Simulation summary

When tetragonal Pd$_{3}$AuZn$_{4}$ in P4/mmm is calculated with r2SCAN, the shortest Pd–Zn distance is 2.63 Å and the shortest Au–Zn distance is 2.76 Å.

When PbMnPuO5 in C2/c is calculated with r²SCAN+U, the shortest Pu–O distance is 1.96 Å, the shortest Mn–O distance is 1.99 Å and the shortest Pb–O distance is 2.32 Å.